DFT results

According to rev-vdW-DF2, Cd2Hg2ZnS5 [I-4m2] (remark: doubtful: it includes the strain energy of another functional's geometry) has a formation enthalpy of -0.5 eV/atom.
At the SevenNet-0 (machine-learned potential) level, Hf$_2$TiW$_2$N$_5$ [Imm2] shows a formation enthalpy of -1.0 eV/atom.